Computed values

A neutral Te-on-In antisite in chalcopyrite LiInTe2 (pure-element reservoirs, 32-atom supercell) was studied in GGA-PBEsol, where its ΔE_f equals 2.41 eV.
The neutral Mo vacancy (site 1 of 2) in W2Mo2S7Se in P3m1, #156 (pure-element reservoirs, 36-atom supercell) was studied in PET-OMat-S+D3(BJ) (machine-learned potential), where its ΔE_f equals 6.37 eV.
A neutral W-on-Ti antisite in WTiC2 in R-3m, #166 (pure-element reservoirs, 28-atom supercell) was studied in GGA-PBE, where its ΔE_f equals 2.56 eV.
Within GGA-PBEsol, the neutral Si vacancy (site 4 of 5) in Ge3Si5 in P3m1, #156 (32-atom cell, Si-rich growth conditions) is found to have a ΔE_f of 2.51 eV.
Within DFT-LDA, the neutral Cl vacancy in CsICl2 in R-3m, #166 (pure-element reservoirs, 32-atom supercell) is found to have a ΔE_f of 2.00 eV.
Within revPBE, a neutral Al interstitial in AuAlC2N4 in C2/m (24-atom cell, from the pure elements) (remark: doubtful: it includes the strain energy of another functional's geometry) is found to have a ΔE_f of 2.18 eV.
Within GGA-PBE, a neutral As-on-P antisite in Al3PAsSb in P3m1, #156 (pure-element reservoirs, 24-atom supercell) is found to have a ΔE_f of 0.14 eV.
Within SevenNet-l3i5 (machine-learned potential), a neutral Y-on-Pd antisite (site 2 of 3) in Y3Pd4 in R-3 (28-atom cell, Pd-rich) is found to have a ΔE_f of 3.23 eV.
Within SevenNet-l3i5 (machine-learned potential), a neutral V vacancy in VMoS2Se2 in P3m1 (24-atom cell, from the pure elements) (remark: doubtful: it includes the strain energy of another functional's geometry) is found to have a ΔE_f of 4.05 eV.
Within PET-OMAD-S (machine-learned potential), a neutral Ti-on-Mo antisite (site 1 of 2) in WTiMo2Te8 in Pmm2, #25 (pure-element reservoirs, 24-atom supercell) (remark: doubtful: it includes the strain energy of another functional's geometry) is found to have a ΔE_f of -1.07 eV.
Within PET-OMat-S (machine-learned potential), the neutral Al vacancy (next to 10 Al and 2 Cu) in Al2Cu in Pmmm, #47 (36-atom cell, Al-rich growth conditions) is found to have a ΔE_f of 0.34 eV.
A neutral Au vacancy in Au2Na in Fd-3m (24-atom cell, Na-rich) was studied in r2SCAN+D3(BJ) (remark: doubtful: it includes the strain energy of another functional's geometry), where its ΔE_f equals 0.62 eV.
The neutral Ge vacancy (site 5 of 6) in SiGe in Cm, #8 (36-atom cell, Ge-rich growth conditions) was studied in optB86b-vdW (remark: doubtful: it includes the strain energy of another functional's geometry), where its ΔE_f equals 3.02 eV.
Within GGA-PBE, a neutral interstitial H atom in HfZr3O8 in I-42m, #121 (pure-element reservoirs, 24-atom supercell) (remark: doubtful: it includes the strain energy of another functional's geometry) is found to have a ΔE_f of 2.98 eV.
Within DFT-LDA, a neutral native W interstitial in W3VS8 in Pmm2, #25 (pure-element reservoirs, 24-atom supercell) (remark: doubtful: it includes the strain energy of another functional's geometry) is found to have a ΔE_f of 1.22 eV.
A neutral native Ba interstitial in BaTiSi3O9 in P-6c2, #188 (pure-element reservoirs, 28-atom supercell) was studied in r2SCAN meta-GGA (remark: doubtful: the run may have ended in a false, metastable or unconverged electronic or spin state), where its ΔE_f equals 0.11 eV.